Simulation summary

| compound | system | method | remark | average length of the bonds undergoing the stretching vibration [Å] | Cartesian force constant of the bonded pair projected onto the bond axis [eV/Å²] | contribution of the assigned motion to the band [%] |
|---|---|---|---|---|---|---|
| a-SiO2 terminated by OH at an areal density of 4.1 nm⁻² | band of the Hf-N stretch of N bonded to two C and Hf (mixed with the skeletal bend at N bonded to two C and Hf; rock of CH3 bonded to N; the 3rd highest in wavenumber of 3 such; one mode per cell) at the reacting site after the step O-H* + Hf(NEtMe)4 → O-Hf(NEtMe)3* + HNEtMe, lateral cell size 1.5 nm² | r2SCAN+rVV10 | one small patch, and a learned potential made the glass; the product may have lower forms | 2.100 | 13.0 | 28 |